First-principles data

Crystal; Space group; Functional; Average nearest-neighbor distance at the 4-coordinate Cr site [angstrom]
NaCrO₂ (sodium chromite); C2/m, No. 12; DFT (PBE); 2.027